MoGa31Sb24As8 (Cm) | r²SCAN+rVV10 | K_0: 59 GPa
monoclinic ZrTiS6 (Pm, no. 6) | r²SCAN+rVV10 | K_0: 43 GPa
rhombohedral NaBa3TaO6 (R-3c, no. 167) | DFT (r2SCAN) | K_0: 93 GPa
tetragonal Ti3Te2 (I4/mmm, no. 139) | r²SCAN+D4 | K_0: 45 GPa
orthorhombic Co3Ni13 (Amm2, no. 38) | DFT (r2SCAN) | K_0: 220 GPa
tetragonal Pd2AuGa (P4/mmm, no. 123) | r²SCAN+rVV10 | K_0: 176 GPa
triclinic CuGe12Si16P3 (P1, no. 1) | DFT (r2SCAN) | K_0: 86 GPa
monoclinic GeSi2O6 (C2, no. 5) | DFT (r2SCAN) | K_0: 42 GPa
triclinic Rb8Li8Mg7VO16 (P1, no. 1) | DFT (r2SCAN) | K_0: 58 GPa
hexagonal MgAuGa (P-62m, no. 189) | r²SCAN+rVV10 | K_0: 91 GPa
cubic RhAl2 (Fd-3m, no. 227) | DFT (r2SCAN) | K_0: 142 GPa
CrTiO3(OH) (Pmc21) | r²SCAN+U | K_0: 133 GPa
Zn3Ta2O8 (C2/c) | r²SCAN+rVV10 | K_0: 133 GPa
hexagonal Ni2Mo3O8 (P63mc, no. 186) | r²SCAN+U | K_0: 193 GPa
tetragonal YZrSb (I4/mmm, no. 139) | r²SCAN+rVV10 | K_0: 80 GPa
orthorhombic MgAlCrS4 (Imma, no. 74) | r²SCAN+rVV10 | K_0: 90 GPa
tetragonal W2CuAl5 (P-4m2, no. 115) | r²SCAN+rVV10 | K_0: 169 GPa
tetragonal Pr2ZnBi4 (P-4m2, no. 115) | DFT (r2SCAN) | K_0: 56 GPa
Ca2MnZrO6 (P21/c) | r²SCAN+U | K_0: 180 GPa
orthorhombic Li3BS3 (Pnma, no. 62) | r²SCAN+rVV10 | K_0: 29 GPa
triclinic FeSc17Ir6O36 (P1, no. 1) | DFT (r2SCAN) | K_0: 197 GPa
hexagonal TbNiAl (P-62m, no. 189) | DFT (r2SCAN) | K_0: 98 GPa
Ni6SiB2 (Immm) | DFT (r2SCAN) | K_0: 243 GPa
tetragonal Mg2CdZn2Se5 (I-4m2, no. 119) | r²SCAN+rVV10 | K_0: 58 GPa
monoclinic Tl2Cu2ZrTe4 (C2/m, no. 12) | r²SCAN+rVV10 | K_0: 40 GPa
hexagonal MnSn (P6/mmm, no. 191) | DFT (r2SCAN) | K_0: 63 GPa
monoclinic La3Au7Ge4 (C2/m, no. 12) | DFT (r2SCAN) | K_0: 102 GPa
hexagonal DyPt4In4 (P63/mmc, no. 194) | DFT (r2SCAN) | K_0: 133 GPa
Sr2Ni2Cu15 (R-3m) | DFT (r2SCAN) | K_0: 107 GPa
trigonal SrAlGeH (P3m1, no. 156) | r²SCAN+rVV10 | K_0: 55 GPa
orthorhombic Ca2MgPd2 (Immm, no. 71) | DFT (r2SCAN) | K_0: 59 GPa
monoclinic CsDy(C2O4)(SO4)·H2O (P21/c, no. 14) | DFT (r2SCAN) | K_0: 36 GPa